DFT results

We ran GGA-PBEsol on ordered AlW0.5Mo0.5 (space group C2/m) (-2% biaxial strain in the (001) plane) and found that its density of states N(E) averaged over approximately EF ± 0.2 eV is 0.532 states/eV per atom, its average band velocity magnitude at EF is 6.674 10⁵ m/s, its strain energy is 16.28 meV per atom and its ⟨σ∥⟩ (tension positive) is -8.602 GPa.
We ran GGA-PBEsol on Si2CGe (space group P-4m2) and found that its lattice parameter a is 3.411 angstrom, its cell parameter along the c axis is 5.114 angstrom, its mass per unit volume is 3.929 g/cm3 and its avg. NN distance rNN is 2.058 angstrom.